Computed values

[HSE06] monoclinic O9Pb3Ti2Zr (Pm, no. 6): calculated bandgap = 3.34 eV
[WC] rhombohedral Fe6Ge4Zr (R-3m, no. 166), parallel magnetic moments: net spin moment = 1.00 μ_B/atom